crystal; symmetry; method; formation energy per atom [eV/atom]
Ag1 Sb3 Sn2; Cc; PBEsol; 0.08
Co3 Fe1 Ga6 Ru2; C2/m; r2SCAN; -0.18
Cu1 Ni4 Zr1; F-43m; r2SCAN+rVV10; -0.35
Sc2 Se1 Si1; R-3m; r2SCAN; -1.34
As2 Li3 Sc1; P-3m1; r2SCAN; -1.07
Cd1 O6 Pt3; Cmmm; r2SCAN; -0.84
Bi1 Ca1 Sn2; P4/mmm; SOGGA; -0.48
ScTiPt4Al2; P4/mmm; HSE06; -1.20